We ran HSE06 on r2SCAN geometries on an O atom (bonded to 4 Zn; 3.83 Å from the defect) at an O vacancy (charge +2; the missing O was bonded to 1 Ga and 2 Zn; nearest metals Zn at 1.9 Å, Ga at 2.4 Å, Zn at 2.5 Å, Ga at 2.8 Å and Zn at 3.6 Å) in amorphous In-Ga-Zn-O (In:Ga:Zn = 1:3:6) (remark: such values missed their lab check; a learned potential made the glass; the sign means little, as η is near 1) and found that its quadrupole coupling C_Q of ¹⁷O is -2.44 MHz.